Computed values

Q: What does DFT-PBEsol give for SrCu₂SiS₃Se (P1)?
A: The polycrystalline transverse sound velocity is 2.315 km/s and the Debye characteristic temperature from elastic data is 280.8 K.

Task: estimate the DFT-PBEsol result for Ag₂SiS₃ (Cmc2₁).
Answer: polycrystalline transverse sound velocity 1.956 km/s and Debye characteristic temperature from elastic data 239.9 K

Q: What does PET-OMat-S (machine-learned potential) give for Ta₃NbW₂Zn₂ (I4mm)?
A: The polycrystalline transverse sound velocity is 2.441 km/s and the Debye characteristic temperature from elastic data is 317.5 K.

Q: What does DFT-r2SCAN give for Al₆PAs₄Sb (Pmm2)?
A: The polycrystalline transverse sound velocity is 3.459 km/s and the Debye characteristic temperature from elastic data is 399.7 K.